DFT results

Task: estimate the optB88-vdW//r2SCAN+rVV10 result for the reaction [C7H5O2]* + MoCl5 → Cl* + [C7H5O2]MoCl4 at a full inhibitor layer of benzoic acid (bound by PhCOOH + NH2* → C7H5O2* + NH3; 4.3 per nm²) on amorphous Si3N4, surface groups: 4.3 NH2/nm² + 4.3 NH/nm² (1.16 nm² cell) (remark: not checked against measurements; from a constrained structure, not a true saddle; its edge-sharing tetrahedra may be unusually reactive; one patch of a glass that a learned potential made; the slab has a lower form).
Answer: E_TS relative to the separated reactants 3.46 eV and activation energy from the adsorbed state 4.28 eV

Task: estimate the r2SCAN+rVV10 result for a surface Si atom (bonded to 3 Co and 2 Si, and to Cl and W of the adsorbate; 0.1 Å above the adsorbate-free surface's top heavy atom) beside reacted WCl5 (split into Cl2W (on Co and Si), 2 × Cl (on Si) and Cl (on Co and Si)) on bare CoSi2(111) slab whose topmost trilayer is Si–Co–Si (coverage 0.91 per nm²) (remark: other products may be lower).
Answer: minimum bond distance r_min(Si–Co) 2.17 Å, longest Si–Co bond length 2.34 Å, minimum Si–Si bond length 2.56 Å, max. Si-Si bond distance 2.57 Å, silicon–chlorine bond distance to the adsorbate 2.20 Å and silicon–tungsten bond distance to the adsorbate 2.51 Å

Task: estimate the DD-r2SCAN result for interstitial Y in diamond cubic Si (Fd-3m) (net spin 1 μB at charge +2 and 2 μB at charge +1) (remark: the spin is unsure).
Answer: (+/2+) charge transition level above the VBM 0.56 eV and (+/2+) charge transition level below the CBM 0.59 eV

Task: estimate the r2SCAN + T-matrix and Boltzmann transport result for a Co dopant on a Ge site (Co_Ge) in zinc blende Ge0.5Si0.5 (ordered model, charge -1, no free-carrier scattering, 1e20 defects/cm³) (remark: this method missed its lab check on dopants that give free carriers; rough, as its electronic state depends on the k-points; the real, disordered material conducts heat much less well; rough, as its distortion may be an artifact of one k-point).
Answer: lattice thermal conductivity κ_L at 200 K 44.3 W/(m K), lattice thermal conductivity κ_L at 400 K 28.9 W/(m K) and lattice thermal conductivity κ_L at 600 K 22.7 W/(m K)

Task: estimate the PBEsol result for the band of the Si-H stretch of SiH bonded to two Ge and Si (one mode per cell) at the reacting site after the step SiH4(g) → SiH3* + H* (at the two atoms of one dimer (bare Si and bare Si)) on clean Si0.25Ge0.75(001)-2×1 (2.5 nm² cell) (remark: the product may have lower forms).
Answer: mean length of the bonds involved in the stretch 1.509 Å

Q: What does ωB97M-V//ωB97X-D3(BJ) give for the gas-phase dissociative electron attachment e⁻ + SnEtCl2 → SnCl2 + C2H5⁻ (remark: not checked against measurements)?
A: The minimum energy thermochemically required for the reaction at 0 K is 1.11 eV.

Task: estimate the LDA result for perovskite-structured CaZrO3 ((001) film at -1% biaxial strain, space group P21/m, pseudocubic axes a ≤ b) (remark: the same calculation in PBEsol on the r2SCAN+rVV10 structure missed its lab check).
Answer: a-axis high-frequency permittivity ε_∞ 4.72, high-frequency dielectric constant along b 4.62 and high-frequency relative permittivity parallel to the c axis 4.73

Q: What does r2SCAN+rVV10 on rev-vdW-DF2 geometries give for an ordered monolayer of the phosphonic acid C4H11O3P (R-PO(OH)2 → RPO3H* + H*, R = butyl, H* on a surface anion) on bare (-111) surface of the monoclinic polymorph of ZrO2 (4.51 molecules per nm², 2 per cell) (remark: this kind of calculation missed its lab check; such changes were mostly too negative; a proton has passed between the heads, so the equation gives their average form)?
A: The work function shift ΔΦ on coating (vacuum-level step, excluding band bending) is -1.14 eV.